DFT results

Calculations on the Mössbauer signal from 119Sn nuclei in Cu10Co4MnSn5S20 [I-4] with DFT-r2SCAN yield an average isomer shift relative to CaSnO3 or SnO2 of 1.69 mm/s.
Calculations on the 119Sn Mössbauer spectrum of Sr2Pd3InSn4 [P-4m2] with DFT-r2SCAN yield an average isomer shift relative to CaSnO3 or SnO2 of 1.88 mm/s.
With DFT-r2SCAN, we obtain for the 119Sn Mössbauer spectrum of CaRhIrSn2 [P4/nmm] an average isomer shift relative to CaSnO3 or SnO2 of 1.60 mm/s.
With DFT-r2SCAN, we obtain for the Mössbauer signal from 119Sn nuclei in Li17Ag3Sn6 [P31m] an average isomer shift relative to CaSnO3 or SnO2 of 1.85 mm/s.
Calculations on the Mössbauer signal from 119Sn nuclei in La6FeSn2S14 [P3] with DFT-r2SCAN yield an average isomer shift relative to CaSnO3 or SnO2 of 1.31 mm/s.
Calculations on the Mössbauer signal from 119Sn nuclei in Y8InSn5 [I-4] with DFT-r2SCAN yield an average isomer shift relative to CaSnO3 or SnO2 of 1.83 mm/s.
With DFT-r2SCAN, we obtain for the Mössbauer signal from 119Sn nuclei in Y2Ni4Sn3 [Cmce] an average isomer shift relative to CaSnO3 or SnO2 of 1.61 mm/s.
Calculations on the Mössbauer signal from 119Sn nuclei in Sr2Au3AlSn4 [P-4m2] with DFT-r2SCAN yield an average isomer shift relative to CaSnO3 or SnO2 of 1.96 mm/s.